Calculated properties

## the gas-phase dissociative electron attachment e⁻ + TeHBr → TeH⁻ + Br
PBE0-D3(BJ)//ωB97X-D3(BJ) results
remark: not checked against measurements
thermochemical onset at 0 K: 0.11 eV